Calculated properties

ZrTiS3Se (P3m1) (+2% uniaxial strain along [11-20], other dimensions held) was studied in r2SCAN+D3(BJ), where its mean distance to the nearest neighbour equals 2.514 Å, its shortest distance from S to its first shell of neighbours equals 2.453 Å and its longest distance from S to its first shell of neighbours equals 2.539 Å.